We ran PBE on Ca2Cd2SbAsI2 in Fmm2 (+3.6% shear strain between [001] and [100]) and found that its E$_{strained}$ − E$_{unstrained}$ is 0.683 meV atom⁻¹ and its shearing stress is 0.152 GPa.